Formula; Space group; Method; Number of electrons in occupied 3p states per K atom; Band center ε_3p − EF of occupied K states [eV]; Number of electrons in occupied 3d states per Mn atom; Band center ε_3d − EF of occupied Mn states [eV]; Number of electrons in occupied 3p states per Cl atom; Band center ε_3p − EF of occupied Cl states [eV]
K2LiMnCl6; P-3m1; r²SCAN+U+rVV10; 6.0; -12.62; 5.1; -4.05; 5.6; -2.52